First-principles data

Task: estimate the rev-vdW-DF2 result for TeO₃ [P4̄2₁c] (pressurized to 2 GPa) (remark: doubtful: the gap is so narrow that the bands may be inverted).
Answer: mean electron effective mass 0.29 m_e

Task: estimate the r2SCAN+D4 result for C₂As₂F₁₂N₂Te₄ [P2₁/c] (remark: doubtful).
Answer: mean electron effective mass 2.79 m_e

Q: What does GGA-PBEsol give for monoclinic CaGe₂O₅ (pressurized to 8 GPa)?
A: The mean electron effective mass is 0.35 m_e.

Task: estimate the GGA-PBEsol result for KBa₂O₆I [Fm3̄m].
Answer: mean electron effective mass 0.51 m_e

Task: estimate the GGA-PBEsol result for Al₃In₂N₅ [Immm] (remark: doubtful).
Answer: mean electron effective mass 0.31 m_e

Task: estimate the SOGGA result for cyclodecasulfur (S) [C2/c].
Answer: mean electron effective mass 0.67 m_e

Q: What does HSE give for Y3NbO7 [Cmcm] (+1.6% biaxial strain in the (001) plane) (remark: doubtful)?
A: The mean electron effective mass is 1.35 m_e.

Task: estimate the r²SCAN result for Rb₂GeClBr₅ [I4mm].
Answer: mean electron effective mass 0.39 m_e

Q: What does LDA give for LiLuNiPb [F-43m] (+1.5% biaxial strain in the (001) plane) (remark: doubtful: the gap is so narrow that the bands may be inverted)?
A: The mean electron effective mass is 0.64 m_e.

Task: estimate the rev-vdW-DF2 result for C₄H₈N₃O₄As [P1] (pressurized to 2 GPa) (remark: doubtful).
Answer: mean electron effective mass 2.32 m_e

Task: estimate the r2SCAN+rVV10 result for PbGeBr₄ [C2/m].
Answer: mean electron effective mass 0.39 m_e

Task: estimate the SOGGA11 result for Sr3V2O8 [C2] (-0.8% biaxial strain in the (001) plane) (remark: doubtful).
Answer: mean electron effective mass 2.49 m_e

Q: What does GGA-PBEsol give for ZnTiF6 [R-3] (remark: doubtful)?
A: The mean electron effective mass is 5.64 m_e.

Q: What does HSEsol give for In2O3 [Cmc21] (-3% biaxial strain in the (001) plane)?
A: The mean electron effective mass is 0.31 m_e.
As measured, unstrained In2O3 (cubic, Ia-3) has an electron mass of 0.3 m_e.

Q: What does HSE give for BaTiIrGa [F4̄3m] (remark: doubtful)?
A: The mean electron effective mass is 0.68 m_e.

Q: What does GGA-PBEsol give for In4GaYN6 [P3]?
A: The mean electron effective mass is 0.11 m_e.

Q: What does mBEEF give for HoY2O4I [P4/mmm]?
A: The mean electron effective mass is 0.92 m_e.

Q: What does rVV10 give for C6Cl2N2S4 [P21/c] (+2.4% biaxial strain in the (001) plane)?
A: The mean electron effective mass is 1.60 m_e.

Task: estimate the SCAN result for hexagonal perovskite BaNiO₃ (biaxial ε∥ = +2%, (112̄0) plane).
Answer: mean electron effective mass 1.51 m_e

Q: What does rVV10 give for C₄H₃N₃ [Pc] (ε_[001] = +1.5%, uniaxial) (remark: doubtful)?
A: The mean electron effective mass is 3.15 m_e.

Q: What does rev-vdW-DF2 give for Bi₃AsS₃Te₃ [Pm] (remark: doubtful: the gap is so narrow that the bands may be inverted)?
A: The mean electron effective mass is 0.26 m_e.

Q: What does r²SCAN give for rhombohedral KNbO₃ [R3m] ([112̄0]–[11̄00] shear strain: +0.75%)?
A: The mean electron effective mass is 0.77 m_e.

Task: estimate the LDA result for C₁₈H₄I₄N₄S₄ [P1̄] (remark: doubtful).
Answer: mean electron effective mass 1.58 m_e

Task: estimate the TM result for HfAl₂F₈ [C2/m] (biaxial ε∥ = -2%, (010) plane) (remark: doubtful).
Answer: mean electron effective mass 3.75 m_e

Q: What does r2SCAN+rVV10 give for C₁₄H₁₂N₂O₄ [P1̄] (biaxial ε∥ = +1.6%, (001) plane) (remark: doubtful: the cell may not be fully relaxed)?
A: The mean electron effective mass is 2.59 m_e.

Q: What does rVV10 give for C₄Br₂F₆Te [C2/c] (fixed C₄Cl₂F₆Te cell) (remark: doubtful)?
A: The mean electron effective mass is 4.43 m_e.

Task: estimate the HSE result for vacancy-ordered double perovskite Cs2PtCl6 [Fm-3m] (+1.6% uniaxial strain along [110], other dimensions held) (remark: doubtful).
Answer: mean electron effective mass 0.82 m_e

Task: estimate the r²SCAN result for HgAs2 [Pna21].
Answer: mean electron effective mass 0.12 m_e

Q: What does r2SCAN+D3(BJ)-ATM give for C18H10O4 [P-1] (remark: doubtful)?
A: The mean electron effective mass is 1.44 m_e.

Q: What does r²SCAN give for K₂MgZrSe₃S [C2/m] (ordered C2/m structure with 50% unlike-atom pairs) (remark: doubtful)?
A: The mean electron effective mass is 0.54 m_e.

Task: estimate the r²SCAN result for beta-NaFeO2-type MgSiN₂ (pressurized to 6 GPa).
Answer: mean electron effective mass 0.37 m_e

Q: What does r²SCAN give for CaAgAsS₄ [I4̄] (remark: doubtful: two programs disagree under PBEsol)?
A: The mean electron effective mass is 2.63 m_e.